Compound & Space group & Functional & Result \\
\hline
Ti4Ni2P3 & Amm2 & phonons alone in r²SCAN, at 300 K & electron mean free path at 300 K 3.4 nm; phonon-limited electrical resistivity at 300 K 75.75 μΩ cm \\
Zr2Nb2C3 & C2/m & phonons alone in r²SCAN, at 300 K & electron mean free path at 300 K 9.4 nm; phonon-limited electrical resistivity at 300 K 20.34 μΩ cm \\
LaTaSi3 & P6_3/mmc & the Boltzmann equation for a metal (on r²SCAN's electron-phonon coupling, with PBEsol's spin-orbit correction) & electron mean free path at 300 K 5.4 nm; phonon-limited electrical resistivity at 300 K 52.71 μΩ cm; 300 K resistivity of 8-nm-wide square nanowires from r2SCAN, corrected for spin-orbit interaction where applicable 62.1 μΩ cm; Drude relaxation time at 300 K (r2SCAN, with any spin-orbit correction) 10.2 fs; resistivity along the most resistive direction divided by that along the least resistive (r²SCAN, any spin-orbit correction included) 1.59; minimum over directions of the phonon-limited resistivity ρ at 300 K (r2SCAN, with SOC correction if any) 39.73 μΩ cm \\
Sc6N5 & C2/m & phonons alone in r²SCAN, at 300 K & electron mean free path at 300 K 14.7 nm; phonon-limited electrical resistivity at 300 K 18.74 μΩ cm \\
BaPd2In & Pmmn & phonons alone in PBEsol, at 300 K & electron mean free path at 300 K 13.7 nm \\
V3W5 & P4/mmm & phonons alone in PBEsol, at 300 K & electron mean free path at 300 K 18.7 nm \\
Hf3N & P6_322 & the Boltzmann equation for a metal (on r²SCAN's electron-phonon coupling, with PBEsol's spin-orbit correction) & electron mean free path at 300 K 7.0 nm; phonon-limited electrical resistivity at 300 K 72.74 μΩ cm; 300 K resistivity of 8-nm-wide square nanowires from r2SCAN, corrected for spin-orbit interaction where applicable 61.8 μΩ cm; Drude relaxation time at 300 K (r2SCAN, with any spin-orbit correction) 16.7 fs; resistivity along the most resistive direction divided by that along the least resistive (r²SCAN, any spin-orbit correction included) 3.17; minimum over directions of the phonon-limited resistivity ρ at 300 K (r2SCAN, with SOC correction if any) 39.53 μΩ cm \\
titanium nitride & - & phonons alone in PBEsol, at 300 K & electron mean free path at 300 K 4.5 nm \\